Fe5GaSn2 (I4/mmm, No. 139) by LDA (remark: doubtful: it relaxed to a cell whose proportions differ from the given one's by over 8%) => minimum optical phonon frequency ω_min at the Γ point (imaginary modes negative) 83.25 cm⁻¹
ordered Hf0.5Zr0.25Ti0.25O2 (P-42m, No. 111), (001) in-plane biaxial strain of -0.5% by PBEsol => minimum optical phonon frequency ω_min at the Γ point (imaginary modes negative) 101.3 cm⁻¹, mean clamped-ion dielectric constant 5.653, orientationally averaged refractive index in the long-wavelength limit 2.378, ne − no -0.002
YSb2O4Cl (P4/mmm, No. 123) by PBEsol => minimum optical phonon frequency ω_min at the Γ point (imaginary modes negative) 72.96 cm⁻¹, mean clamped-ion dielectric constant 6.322, orientationally averaged refractive index in the long-wavelength limit 2.514
ordered ScZn2.5Cd0.5 (Amm2, No. 38) by MACE-MPA-0 (machine-learned potential) => minimum optical phonon frequency ω_min at the Γ point (imaginary modes negative) 58.24 cm⁻¹